First-principles data

Compound & Method & Remark & Diffusion barrier of the Co_CuV_Cu pair [eV] \\
\hline
Co diffusion in bulk Cu & RPBE+D4 & the same calculation in r2SCAN missed its lab check & 1.03 \\